Calculated properties

At the r²SCAN (VASP) level, Bi_Si at the (0001) I3 (T2) stacking fault in silicon (Si) (No. 194) (charge +1) (remark: not checked against measurements) shows a segregation energy (on the site nearest the fault plane, negative if bound) of -0.012 eV. According to LC-ωPBE-D3(BJ)/SMD//B3LYP-D4 with no outer waters, the aqueous conversion of [Cu(C3H2O4)(H2O)2]⁻ (T-shaped, singlet, ligand bound by 1 carboxyl O) to [Cu(C3H2O4)(H2O)]⁻ (T-shaped, singlet, ligand bound by 2 carboxyl O) (balanced by liquid water; ligand, in any protonation state: malonate) (remark: not checked against measurements) has a standard Gibbs energy change at 25 °C of -16.1 kJ/mol. According to scalar-relativistic r²SCAN, a single gas-phase pair of neutral Mn and Ir atoms (lowest electronic state found) has a highest occupied orbital energy (0.7 Å apart) of -4.64 eV, a highest occupied orbital energy (0.8 Å apart) of -4.42 eV, a highest occupied orbital energy (0.9 Å apart) of -4.38 eV, a highest occupied orbital energy (1 Å apart) of -4.33 eV, a highest occupied orbital energy (1.1 Å apart) of -4.21 eV and a highest occupied orbital energy (1.2 Å apart) of -3.52 eV. According to PBEsol on rescaled r²SCAN geometries, the N_i–N_i defect pair in copper (Cu) (No. 225) (108-site supercell, 2.74 Å apart, sharing 2 host neighbours, each N beside 6 Cu) (remark: not checked against measurements) has a binding energy (positive if they attract) of -0.277 eV. According to LAK + Landauer transport, the hcp Ru(0001) / 7.3 Cl atoms per nm² / CsCl-type NiAl(110) junction (listed from the bottom up, matched at 13:7 surface cells, strained by up to 1.1%, close-packed rows parallel) (remark: the same calculation in r2SCAN missed its lab check on sharp joins of pure metals; an idealized interface; a lower structure may exist) has a specific resistance of 2.55 fΩ m², a mean electron reflection probability (incident from the lower Ru) of 82.3 %, a mean electron reflection probability (incident from the upper NiAl) of 70.6 % and a Landauer conductance per area of 0.3004 ×10¹⁵ S/m². According to PBEsol at r²SCAN's lattice, O on C's site next to interstitial H in 4H-SiC (P63mc) (4H polytype, charge -1, C1 symmetry, local vibrational mode: the 2nd highest of 4, a bend or wag of H across its bonds to Si and Si) has a harmonic wavenumber of 1287 cm-1. According to r²SCAN on r²SCAN+rVV10 geometries, the reaction Si-O + CH3OH → Si-OCH3 + H-O of one molecule with one Si-O bond in organosilica glass (SiCOH) with Si:CH3 = 3:2 (model composition Si27C18O45H54) (at one 1.62 Å bond picked as typical, with the attacked Si bonded to 4 O, and the leaving O to 2 Si at an angle of 139° to the bond) (remark: the same calculation in r2SCAN+rVV10 missed its lab check on reaction energies; the glass is a bond-switching model) has a reaction energy (from the free gas and the empty glass, negative if favourable) of 0.40 eV. According to r²SCAN molecular dynamics, the recoil ejection of CH from the surface of diamond(111), with one H on each top C atom (kick along the outward normal to the group CH as a whole, which has 3 C-C bonds to the surface and whose C lies 1.10 Å below the highest atom, 0.88 nm² cell at 0 K, one trajectory after a recoil of 15.74 eV) has a rise of the CH (at 3.66 fs) of 0.530 Å, a rise of the CH (at 8.2 fs) of 1.04 Å, a rise of the CH (at 15.63 fs) of 1.55 Å, a rise of the CH (at 26.13 fs) of 2.01 Å, a rise of the CH (at 38.13 fs) of 2.52 Å and a rise of the CH (at 50.13 fs) of 3.06 Å. According to a collision-limit estimate on ωB97M(2)//PBE0-D3(BJ), the gas-phase reaction CrF4 → CrF3 + F (remark: not checked against measurements) has a log10 of an upper bound on the high-pressure rate constant in s⁻¹ (200 °C) of -24.7, a log10 of an upper bound on the high-pressure rate constant in s⁻¹ (300 °C) of -17.4 and a log10 of an upper bound on the high-pressure rate constant in s⁻¹ (400 °C) of -12.2. At the r2SCAN meta-GGA level, Zr at the coincidence interface of Cu(111) with Ta-terminated WC-type TaN(0001) (one solute atom per 0.66 nm², matched at 4:3 surface cells, rotated by 30°, TaN strained by -0.6% and -0.6%) (remark: not checked against measurements; an idealized interface, with no sites tried inside the TaN) shows a segregation energy from a substitutional site in bulk Cu (negative if bound) (most stable site) of -0.26 eV. According to r2SCAN meta-GGA, an extra O atom in amorphous Ta36Si14N50 (in one cell, at the most stable site, with nearby atoms Si 1.73, Ta 2.00, Ta 2.64 Å away) (remark: a learned potential made the glass) has a vibrational frequency of O in the fixed host (lowest of three modes) of 278 cm⁻¹, a vibrational frequency of O in the fixed host (middle of three modes) of 499 cm⁻¹ and a vibrational frequency of O in the fixed host (highest of three modes) of 532 cm⁻¹. At the r²SCAN+rVV10 level, HfF4 on O-terminated TiN(111), with a full O layer occupying the next N layer's sites (coverage 1.08 per nm², intact) (remark: partly dissociated, with a bond stretched by over 18%; an idealized termination; at best metastable, as a reacted form is lower in r2SCAN+rVV10; a bond of the surface opens) shows a shortest bond from adsorbate Hf to surface O of 2.07 Å, a shortest bond from adsorbate F to surface Ti of 1.87 Å and a largest change in Hf-F bond length on adsorption of 0.439 Å. At the DFT (PBEsol) level, cobalt disilicide (CoSi2) (No. 225) (fluorite-type structure, under a constant hydrostatic pressure of 8 GPa, in shear on (001) along [110], other stresses relaxed, stress and strain counted from the hydrostatic state) (remark: past the first instability in r2SCAN) shows a true shear stress (at 28% shear strain) of 24.3 GPa, a true shear stress (at 31.5% shear strain) of 26.9 GPa, a true shear stress (at 35% shear strain) of 27.4 GPa, a true shear stress (at 36.8% shear strain) of 26.8 GPa and a true shear stress (at 38.5% shear strain) of 25.4 GPa. At the r²SCAN+rVV10 level, tetragonal (P42/nmc) Hf0.5Zr0.5O2:Sc with Sc at a cation-site fraction of 6.25% and compensating V_O at an O-site fraction of 1.56% (clamped to the polar phase's (001) plane at -2% biaxial strain, in its own lowest orientation, one quasi-random Hf15Zr15Sc2O63 cell) shows a density of 8.252 g/cm³ and an effective polar phonon frequency of 225 cm-1. According to r²SCAN with HSE06 band edges, a Cr_Cu center in cuprous oxide (Cu2O) (No. 224) (remark: spin-orbit coupling matters here, and is left out; less sure for a partly filled d or f shell; this method missed its lab check) has a transition level above valence band (+1/0) of 1.01 eV and a transition level below conduction band (+1/0) of 1.02 eV. At the RPBE//rev-vdW-DF2 level, adsorbed layer of Si atoms on Co(0001) (0.85 nm² cell) (remark: not checked against measurements) shows a mean formation energy per adsorbate (1.2 per nm², against SiH4(g) and H2(g)) of -0.11 eV, a mean formation energy per adsorbate (11.8 per nm², against SiH4(g) and H2(g)) of -0.56 eV, a mean formation energy per adsorbate (14.1 per nm², against SiH4(g) and H2(g)) of -0.48 eV and a mean formation energy per adsorbate (18.8 per nm², against SiH4(g) and H2(g)) of -0.18 eV. At the r2SCAN meta-GGA level, interstitial F next to interstitial H in bixbyite In2O3 (Ia-3) (charge 0, C1 symmetry, local vibrational mode: the 2nd highest of 6, a bend or wag of H across its bond to O) shows an isotope shift of the harmonic wavenumber (¹⁸O in place of ¹⁶O at an O 0.98 Å from the defect's H) of -2.0 cm-1. According to r²SCAN+rVV10, the reaction BH3(g) → BH2* + H* (dissociative adsorption) at the two atoms of one dimer (bare Si and bare Si) on clean Si(001)-(2×1) with a subsurface Sb atom under the reaction site (2.36 nm² cell) has a B-Si distance at the transition state (a bond that the reaction forms) of 1.96 Å, a H-Si distance at the transition state (a bond that the reaction forms) of 1.52 Å, a B-H distance at the transition state (a bond that the reaction breaks) of 1.97 Å and a lower bound on the transition state's imaginary frequency of 250 cm-1. At the r2SCAN meta-GGA level, magnesium- and titanium-codoped wurtzite AlN, with 16.7% and 16.7% of cation sites occupied, respectively ((0001) film at +3% biaxial strain, one quasi-random Al32Mg8Ti8N48 cell) (remark: the same calculation in r2SCAN+rVV10 missed its lab check) shows an optical permittivity perpendicular to c of 5.02 and an optical permittivity along c of 5.37. At the r²SCAN + Boltzmann transport with a constant relaxation time level, CuTe2 (Pa-3) (r2SCAN structure) (remark: this method missed its lab check on Hall coefficients for a constant mean free path) shows an ordinary weak-field Hall coefficient at 295 K (negative if electron-like) of 1.87 ×10⁻¹⁰ m³/C. At the LAK + Boltzmann transport with a constant relaxation time level, zirconium monochloride (ZrCl) (No. 166) (r2SCAN structure) (remark: the same calculation in r2SCAN missed its lab check on Hall coefficients for a constant mean free path; without dispersion, so weakly bound layers or chains may lie too far apart; the lattice has imaginary phonons at 295 K in one or more functionals; the mean Hall coefficient's sign depends on the scattering that is assumed; so anisotropic that a polycrystal's value can lie far from the mean; numerically unsure, as it hardly conducts in one direction) shows an ordinary weak-field Hall coefficient at 295 K (negative if electron-like) (field along a) of -90.7 ×10⁻¹⁰ m³/C, an ordinary weak-field Hall coefficient at 295 K (negative if electron-like) (field along c) of 71.3 ×10⁻¹⁰ m³/C and an ordinary weak-field Hall coefficient at 295 K (negative if electron-like) (averaged over directions) of -36.7 ×10⁻¹⁰ m³/C. At the ωB97M-V//ωB97X-D3(BJ) level, the gas-phase dissociation CHI3⁺ (rearranged) → CI3 + H⁺ (remark: not checked against measurements) shows a dissociation energy at 0 K of 8.27 eV. At the ωB97M-V//ωB97X-D3(BJ) level, the SiCl(CH3)3···HOSiH2OSiH2OH reactant complex on the gas-phase pathway to Si(CH3)3(OSiH2OSiH2OH) + HCl (singlet; second reactant: a molecular model of a pair of neighbouring silanols; surface modeled: silica) (remark: not checked against measurements) shows an enthalpy at 298 K relative to the separated reactants of -27.5 kJ/mol. According to ωB97M-V/SMD//B3LYP-D4, the fourth transition state in the aqueous cleavage of the Ti-O bond of TiF3-OTi(OH)3 (a cluster model of TiO2) by HF2⁻ (3 further explicit waters, etchant at 1 mol/L, a path on which the metal first binds the new group; at this point: Ti-O breaks) has a Ti-O Wiberg bond order (bond to the leaving group) of 0.03, an intrinsic atomic orbital charge on the central Ti of 1.71 e and an intrinsic atomic orbital charge on the leaving O of -0.76 e.